YN (P63/mmc), temperature: 300; DFT-HSE06; lattice contribution to the thermal conductivity at 300 K, maximum over all directions (Boltzmann transport, HSE06) 69.33 W/(m K); isotopically pure mean κL at 300 K (HSE06, BTE) 45.66 W/(m K); 4-phonon scattering normalised by total scattering for heat-transporting modes at 300 K (phonon Boltzmann equation, HSE06 hybrid DFT) 4.2 %; HSE06 BTE mean free path Λ50 at 50% thermal conductivity accumulation at 300 K 134.6 nm; κph(300 K) along a from HSE06 Boltzmann transport calculations 33.81 W/(m K); BTE-calculated LTC along the b axis at 300 K using HSE06 33.81 W/(m K)
Mo-Zn compound MoZn7 (Fm-3m, cubic); DFT-r2SCAN; volume 14.3 Å^3/atom
B2CNi2Sm (I4/mmm, tetragonal); r²SCAN with the coupling to phonons; r2SCAN Sommerfeld coefficient 8.21 mJ/(mol K²)
YBeB (yttrium beryllium boride) (P-6m2, hexagonal), (10-12) facet; DFT-r2SCAN; surface energy γ 1.67 J m⁻²